crystal, symmetry, system, theory, remark, result
T-phase (P42/nmc) ZrO₂ (110) film with 4 layers of metal ions and vacuum on both sides, -, "indices referred to a 3.6 × 3.6 × 5.2 Å cell, in-plane lattice parameters optimized, as-cut areas used, clean surfaces, symmetry-constrained", HSE06 on r2SCAN+rVV10 geometries, not checked against measurements; keeps its phase only while its symmetry is held, E_surf (mean of both faces) 1.91 J/m^2; total energy relative to the bulk m-phase (P21/c) 884.7 meV per cation; magnitude of the vacuum-level offset between the two faces 0.00 eV
amorphous Al₂O₃ with 7.2×10¹⁴ OH/cm², -, "reaction PH3 → PH2* + H* (with the H going to the surface's O), slab cell with a surface area of 1.11 nm²", ωB97M-V//r2SCAN+rVV10, r2SCAN+rVV10 missed its lab check on barriers; one patch of a glass that a learned potential made; other bonds change too; the slab has a lower form, apparent activation energy relative to the separated reactants 0.99 eV
Si2ON2, Cmc21, Sr on Si's site, r2SCAN with HSE06 band edges + a polaron self-interaction correction, -, "ZPL (e⁻ capture at q = -1) 3.09 eV; reorganization energy for electron capture by the q = -1 defect 1.25 eV; mean phonon energy of the q → q − 1 electron-capture transition with q = -1 87 meV; classical nonradiative multiphonon (NMP) barrier for electron capture in charge state -1 0.68 eV; PL FWHM (300 K, electron capture, initial charge -1) 0.80 eV"
outward diffusion of H at the Al(111) surface, -, "2.0 H atoms/nm², from its most stable site 2.15 to 4.3 Å deep to that up to 2.15 Å deep, no tunneling", r2SCAN+rVV10 + harmonic transition-state theory on rescaled rev-vdW-DF2 geometries and vibrations, -, log₁₀(k/s⁻¹) at 200 °C 9.2; log₁₀(k/s⁻¹) at 300 °C 9.9; log₁₀(k/s⁻¹) at 400 °C 10.4
transition state 1 in the aqueous-phase Si–N scission of the SiCN model cluster Si(NH₂)₃-N(CH₃)₂ by H₃PO₄, -, "3 further explicit waters, etchant at 1 mol/L, associative path; at this point: Si-O forms and H transfer", ωB97M-V/SMD//B3LYP-D4, -, Si–N(leaving group) Wiberg bond index 0.51; IAO atomic charge at the Si centre 1.73 e; IAO charge q(N) of the leaving atom -0.48 e; Wiberg index for the partially formed Si-O bond 0.14
Hf₀.₅Zr₀.₅O₂ (polar orthorhombic Pca2₁) doped with Sc on 6.25% of the cation sublattice and charge-balanced by vacancies on 1.56% of O sites, -, "cell relaxed to zero stress, single Hf₁₅Zr₁₅Sc₂O₆₃ SQS, all units switched together via the tetragonal structure", HSE06 on r2SCAN+rVV10 geometries, not checked against measurements, ferroelectric switching barrier 45.4 meV per formula unit
"CH₃CH(CH₂)NCHCNC adsorption on Ni-terminated δ-Ni₂Si(100), axes ordered b < a < c", -, -, RPBE//rev-vdW-DF2, the same calculation in rev-vdW-DF2 missed its lab check, "E_form (ref. CH₄(g), NH₃(g), H₂(g)) 10.26 eV"
Al(CH₃) adsorbed on W(110), -, lateral cell area: 1.14 nm², RPBE//rev-vdW-DF2, "not checked against measurements; a forced packing, past saturation", "average formation energy per adsorbed species at 11.4 per square nanometre, referred to solid aluminum and the gases CH₄ and H₂ 0.20 eV; average formation energy per adsorbed species at 12.3 per square nanometre, referred to solid aluminum and the gases CH₄ and H₂ 0.52 eV"
zinc-blende SiGe, -, "Ge vacancy complexed with a Sb substitutional on Si (V_Ge–Sb_Si), alloy with ordered site occupancy, spin-only moment 1 μ_B at charge state 0, 0 μ_B at charge state -1", HISS + one-dimensional multiphonon theory with HSE06 coupling, "the same atoms are lower as another defect; may be a broken-symmetry spin state; it has rearranged away from the named sites; a lower electronic state was found; the carrier changes its orbital on the way; a real capture probably passes through an excited state; one vibration describes it poorly; from an extrapolated curve; such values missed their lab check badly, and real capture can be far faster", "direct multiphonon electron capture cross-section at room temperature, charge state 0 6.2e-22 cm²"
*CH₂CCHC(CH₂)O → *CH₂C(O)CHCCH + *H over Mo(110), -, -, harmonic transition-state theory on optB88-vdW//rev-vdW-DF2, the same calculation in rev-vdW-DF2 missed its lab check on barriers, "base-10 logarithm of the forward reaction rate constant in s⁻¹ at 200 °C 9.5; base-10 logarithm of the forward reaction rate constant in s⁻¹ at 300 °C 10.1; base-10 logarithm of the forward reaction rate constant in s⁻¹ at 400 °C 10.6; log₁₀(k_−1/s⁻¹), reverse step, per site with θ = 1 for each reacting adsorbate, T = 300 °C 3.1"
surface reaction MoO(NH₂)(OH)(ads) + H(ads) → MoO(NH₂)(ads) + H₂O(ads) on Mo/N-terminated β-Mo₂N(001), -, -, optB88-vdW//rev-vdW-DF2, this method puts whole depositions too far uphill, "reaction energy relative to isolated adsorbed species, without coadsorbate interactions 0.69 eV"
one HF molecule on free-standing graphene with a six-atom hole (one ring) whose 6 rim atoms are replaced by N, -, -, r2SCAN+rVV10, -, zero-point energy shift of the penetration transition state relative to the free-gas limit 0.077 eV
a-InGaZnO₄ obtained at a quenching rate of 3 K ps⁻¹, -, "In atom (neighbours O at 2.10, 2.16, 2.19, 2.25, 2.25 and 2.43 Å; nearest metal In at 3.10 Å; 2.49 Å from the defect) at interstitial H (charge 0; as H on metal; nearest metals Zn at 1.8 Å, Zn at 1.9 Å, In at 2.5 Å, Ga at 2.8 Å and Zn at 3.4 Å)", r2SCAN, a learned potential made the glass; the structure isn't a minimum in HSE06; this form is never the stable one in HSE06, integrated s spin density within the atom's PAW sphere -0.003 electrons; spin-up minus spin-down p occupancy of the atom's PAW sphere -0.004 electrons; spin-up minus spin-down d occupation in the atom's PAW sphere 0.000 electrons
"methylated amorphous SiO2 (a model of SiOCH), with 2.8 Si-CH3 and 1.4 OH per nm²", -, "H2 adsorbed on a full inhibitor layer of octylphosphonic acid (bound by OctPO3H2 + OH* → PC8H18O3* + H2O; 0.7 per nm²), 1.45 nm² cell", r2SCAN+rVV10, one patch of a glass that a learned potential made; the slab may have a lower form, "adsorption-induced dipole moment per cell, positive if its positive end points away from the surface 0.03 e Å; zero-point vibrational energy correction to E_ads 0.05 eV; ΔS_ads (harmonic, 250 °C, 1 bar) -74 J/(mol K)"
SiGe (F-43m) with Ga replacing 3.12% of the Si atoms (7.3×10²⁰ cm⁻³), -, "ordered alloy, periodically repeated neutral dopants, lattice constants fixed at the undoped r2SCAN values, no SOC", r2SCAN, not checked against measurements, "change in VBM energy due to doping, with the host atom cores as reference 0.111 eV; Bloch spectral weight of the VB edge 96 %; percentage contribution of gallium to the valence band maximum (VBM) 3.4 %; change in CBM energy due to doping, with the host atom cores as reference 0.057 eV; spectral weight retained by the conduction band edge 99 %; Ga-projected weight of the conduction-band edge 0.9 %"
aqueous cleavage of the Si-N bond of Si(NH2)3-NHSiH3 (a cluster model of silicon nitride) by HO2⁻ (keeping its O-O bond), -, "with 3 extra explicit water molecules and 1 M etchant, via an associative route", LC-ωPBE-D3(BJ)/SMD//B3LYP-D4, "this method missed its lab check; in ωB97M-V/SMD it lies below a neighboring minimum, so is no barrier from that side", "G(TS3, Si-N breaking + H transfer) − G(separated reactants) at 25 °C 44.9 kJ mol⁻¹"
O vacancy with added H and F near the interface of amorphous Al2O3 on bixbyite In2O3(001), -, "site in bixbyite In₂O₃, depth 0.0 Å, origin at interface 1", HISS, one site in one model; one charge is only metastable; the same calculation in HSE06 missed its lab check, ε(+2/0) relative to the valence band maximum of bixbyite In₂O₃ 3.89 eV
wurtzite InN, P63mc, "P on N's site, neutral, 1e20 defects/cm³", HSE06 (partly with r2SCAN force constants) + T-matrix and Boltzmann transport, the same calculation in r2SCAN missed its lab check, phonon thermal conductivity normal to the c-axis at room temperature 75.9 W/m-K; phonon thermal conductivity parallel to the c-axis at room temperature 79.6 W/m-K
otherwise clean silicon (001)-(2×1) surface, -, "reaction GeH2* → Ge* + H2(g) (elimination from an adsorbed fragment; the group's H leaves with one of its own H atoms) bridging neighbouring atoms of two dimers in one row (Si and Si), lateral cell area of 2.36 nm²", r2SCAN+rVV10, "not checked against measurements; a state with two lone dangling bonds may have a lower, spin-polarized form", "overall reaction energy, products separated 0.63 eV; reaction energy with products still adsorbed 1.27 eV"
"disordered RuO₂ layer on Ru(0001), with 3.8 OH per nm² (a model of ruthenium's native oxide)", -, "reaction SiMe3(NMe2) → C5H14NSi* + H* (by C-H scission; SiMe3(NMe2) = (dimethylamino)trimethylsilane), slab cell with a surface area of 1.57 nm²", RPBE//r2SCAN+rVV10, r2SCAN+rVV10 missed its lab check on barriers; includes a change of the surface's moments; includes a rearrangement of the surface; its electronic state is in doubt; one patch of a glass that a learned potential made, reaction barrier from the adsorbed state 0.64 eV
gaseous ZrBr3, -, name: zirconium tribromide, binary-encounter-Bethe (BEB) theory on Hartree-Fock orbitals with an ωB97M-V threshold, not checked against measurements; Hartree-Fock's electronic state may differ from DFT's, maximum total electron-impact ionization cross section 15.7 Å²; position of the maximum in the electron ionisation cross-section 63 eV
I/RuAl(100) adlayer system with atomic I on the Al termination, -, lateral cell area: 1.07 nm², r2SCAN+rVV10//rev-vdW-DF2, not checked against measurements, "E_f per adsorbate at 0.9 nm⁻² (average, referenced to I2(g)) -2.06 eV; E_f per adsorbate at 1.9 nm⁻² (average, referenced to I2(g)) -2.03 eV; E_f per adsorbate at 2.8 nm⁻² (average, referenced to I2(g)) -2.02 eV; E_f per adsorbate at 3.7 nm⁻² (average, referenced to I2(g)) -2.00 eV; E_f per adsorbate at 4.7 nm⁻² (average, referenced to I2(g)) -1.95 eV; E_f per adsorbate at 5.6 nm⁻² (average, referenced to I2(g)) -1.89 eV"
amorphous HfO₂ with 6.7×10¹⁴ OH/cm², -, "reaction O-H* + HfCp2Cl2 → O-Hf(C5H5)Cl2* + CpH (HfCp2Cl2 = dichlorobis(cyclopentadienyl)hafnium) at a full inhibitor layer of (dimethylamino)trimethylsilane (bound by SiMe3(NMe2) + H* → SiC3H9* + C2H7N; 2.5 per nm²), less one molecule per cell,, A = 1.19 nm², P = 10 Pa", transition-state theory on ωB97M-V//r2SCAN+rVV10, "not checked against measurements; from a constrained structure, not a true saddle; one patch of a glass that a learned potential made; other bonds change too; with estimated vibrations", "log10 of the net rate per site in s⁻¹ at 150 °C, ignoring competing reactions -18.2; log10 of the net rate per site in s⁻¹ at 250 °C, ignoring competing reactions -15.0; log10 of the net rate per site in s⁻¹ at 350 °C, ignoring competing reactions -12.9"
short-circuited capacitor of tetragonal P4mm BaTiO₃(001) with Co-terminated CoAl(001) electrodes, -, "17 cation layers, TiO₂-terminated, CsCl-type CoAl strained to match the film, abrupt interfaces, single domain", PBEsol on r2SCAN+rVV10 geometries, "the same calculation in HSE06 missed its lab check; carriers spilled into the film in r2SCAN+rVV10, so barriers and fields reflect a pinned band edge, not the interface", electron Schottky barrier height with polarization pointing away from the interface 0.44 eV; n-type SBH (polarization into the interface) -0.15 eV; hole barrier Φh at the interface with negative bound polarization charge 1.38 eV; hole SBH at the interface on the head side of the polarization vector 1.96 eV
bromellite (BeO), -, "H substitutional on O (H_O), q = +1, without phonon-carrier scattering, orientational average", HSE06 (partly with r2SCAN force constants) + T-matrix and Boltzmann transport, the same calculation in r2SCAN missed its lab check on dopants that give free carriers; the defect's scattering is probably a little low, critical defect concentration for a 10% drop in κL at room temperature 9.8e+18 cm⁻³; critical defect concentration for a 50% drop in κL at room temperature 1.2e+20 cm⁻³
the C40 VSi2(0001) / 7 atomic planes of N-terminated rock-salt TiN(111) / C40 VSi2(0001) junction, -, "listed from the bottom up, matched at 3:7:3 surface cells, strained by up to 0.6%, each crystal's close-packed rows turned from the last one's by 18° then 18°", r2SCAN, an idealized interface; a lower structure may exist, interfacial separation between TiN and the underlying VSi₂ 1.10 angstrom; smallest silicon-nitrogen distance between the lower VSi₂ and the TiN 1.75 angstrom; smallest silicon-titanium distance between the lower VSi₂ and the TiN 2.82 angstrom; smallest vanadium-nitrogen distance between the lower VSi₂ and the TiN 2.04 angstrom; smallest vanadium-titanium distance between the lower VSi₂ and the TiN 2.80 angstrom
HF attack on a Ga(OH)₂(H₂O)-PH₂ cluster representing GaP with Ga–P bond rupture in aqueous medium, -, "1 further explicit water, etchant at 1 mol/L, a path on which the metal first binds the new group", ωB97M-V/C-PCM//B3LYP-D4, "this method missed its lab check; the metal has fewer neighbors than in many solids, so may react far more easily than its film; the metal may hold too few waters; ωB97M-V's barriers on metals are below measured ones", largest free energy barrier at 25 °C measured from the reactants or any preceding minimum 72.5 kJ mol⁻¹; log10 of the reaction rate per bond in 1/s from the Eyring equation at 25 °C with 1 M etchant 0.1
elementary step SiCl₃F* + * → SiCl₃* + F* on tetragonal MoSi₂(112) with Si termination, -, -, rev-vdW-DF2, not checked against measurements, "reaction energy relative to isolated adsorbed species, without coadsorbate interactions -1.21 eV"
rutile TiO₂ codoped with 1 Be_Ti and 1 W_Ti per 8 f.u., -, "space group P1, lowest-energy configuration sampled, fully relaxed at zero pressure, a ≤ b in the parent rutile frame", PBEsol, "the same calculation in r2SCAN+rVV10 missed its lab check; the rutile cell is partly reconstructed; the cell is polar, so this may be a frozen ferroelectric's response; undoped rutile TiO2 comes out much too soft", a-axis soft-mode frequency 206 cm-1; frequency of the b-polarised soft phonon 135 cm-1; soft phonon frequency for polarization along c 261 cm-1; soft-mode fraction of the ionic dielectric constant along a 0.28; relative weight of the soft mode in the phonon part of the permittivity (E ∥ b) 0.33; fractional soft-mode contribution to ε_ion along c 0.23
amorphous TiO₂ with 4.1×10¹⁴ OH/cm², -, "reaction [C6H5N]H* + Hf(NMe2)4 → [C6H5N]Hf(NMe2)3* + HNMe2 (Hf(NMe2)4 = tetrakis(dimethylamido)hafnium) at a full inhibitor layer of aniline (bound by aniline + OH* → C6H6N* + H2O; 2.7 per nm²), less one molecule per cell,, slab cell with a surface area of 1.46 nm²", HSE06-D3(BJ)//r2SCAN+rVV10, not checked against measurements; one patch of a glass that a learned potential made, apparent activation energy relative to the separated reactants -0.68 eV; reaction barrier from the adsorbed state 1.62 eV; ΔE_rxn (separated reactants → adsorbed products) -1.46 eV; E(separated products) − E(separated reactants) -1.01 eV
bare (100) face of TiN, -, "reaction acetone → C3H5O* + H* (by C-H scission, with the H going to the surface's N), slab cell with a surface area of 1.16 nm²", rev-vdW-DF2//r2SCAN+rVV10, r2SCAN+rVV10 missed its lab check on barriers; its electronic state is in doubt, reaction barrier from the adsorbed state 0.95 eV; apparent activation energy relative to the separated reactants -0.01 eV
gas-phase reaction GaH2(SiH3) → GaH2 + SiH3, -, -, a collision-limit estimate on r2SCAN-D4//PBE0-D3(BJ), not checked against measurements, upper bound on log10(k∞/s⁻¹) at 200 °C -12.9; upper bound on log10(k∞/s⁻¹) at 300 °C -7.7; upper bound on log10(k∞/s⁻¹) at 400 °C -4.1